DFT results

According to DFT-r2SCAN, PuTe (Pm3̄m, no. 221) has a theoretical band-gap energy of 0.0 eV. At the DFT-HSE06 level, Cu₅Al (P2/m, no. 10) shows a theoretical band-gap energy of 0.0 eV.